First-principles data

PBEsol ΔSCF on r2SCAN+rVV10 geometries run on clean GaAs(110), surface Ga atom (bonded to 3 As, and to N of the adsorbate; 0.1 Å below the adsorbate-free surface's top heavy atom) beside the adsorbed product of the step SiMe3(NMe2) → SiMe3* + NMe2*, coverage 0.74 per nm² (remark: its lab check passed, but had no case like this; its calibration, in a metal, may not carry over; the product may have lower forms) finished: core-level Ga 2p3/2 binding energy (from the vacuum level of the adsorbate-free surface, calibrated to one measured line) = 1121.35 eV
r2SCAN ΔSCF on r2SCAN+rVV10 geometries run on a-InGaZnO4 (6.9 OH/nm²), Ga atom (bonded to 3 Cl, and to O of the surface) of intact adsorbed GaCl3, coverage 0.86 per nm² (remark: its lab check passed, but had no case like this; one small patch, and a learned potential made the glass; the surface is metastable, as it has a lower form; its calibration, in a metal, may not carry over; at best metastable, as a reacted form is lower) finished: core-level Ga 2p3/2 binding energy (from the vacuum level of the adsorbate-free surface, calibrated to one measured line) = 1123.71 eV